When Sc2AlN3 (space group I4/mmm) is calculated with r2SCAN meta-GGA (remark: without LO-TO splitting), the highest optical phonon frequency at Γ is 738 1/cm.

We ran MEAM (force field) on Co2Fe3Mn (space group P-3m1, trigonal) ((10-10) plane strained biaxially by -1%) and found that its volume per atom is 12 Å3/atom.

Experiment gives Se (P3121) a bulk modulus of 9.1 GPa (hexagonal, 298 K). We ran GGA-PBEsol on trigonal Se (space group P3121) (remark: doubtful: it relaxed to a cell whose proportions differ from the given one's by over 8%) and found that its bulk elastic modulus is 29 GPa.

When unstrained Si3N4 (amorphous) is measured, the band gap is 5.0 eV (approximate value). When willemite-II silicon nitride (-3% uniaxial strain parallel to [001]) is calculated with GGA-PBE, the calculated band-gap energy is 3.9 eV.